Simulation summary

crystal; symmetry; theory; result
LiBiHfS4; Imma, #74; r²SCAN; cell volume per atom 23.7 Å3/atom
CeEuCuTeSe2; Cmcm, #63; r2SCAN+rVV10; "mean Ce Bader volume 21.2 Å3; mean Eu Bader volume 21.6 Å3; mean Cu Bader volume 15.2 Å3; mean Te Bader volume 38.8 Å3; mean Se Bader volume 34.3 Å3"
Zr3Cu3O; Fd-3m, #227; r²SCAN; "G 68.1 GPa; modulus of elasticity 178 GPa; Poisson ratio 0.31; crystallographic density D_x 7.71 g/cm^3; bulk modulus (K) 155 GPa; universal elastic anisotropy index 0.00"
Mg3Rh4Ge; I4/mmm; r²SCAN; "shortest Mg–Rh bond length 2.60 angstrom; shortest Rh–Ge bond length 2.60 angstrom"